Calculated properties

At the r2SCAN meta-GGA level, VWO<sub>4</sub> (C2/m, #12) shows a formation energy of -2.44 eV/atom.
At the HSE06 hybrid DFT level, Cd4SeS3 (I-42m) shows a formation energy of -0.77 eV/atom.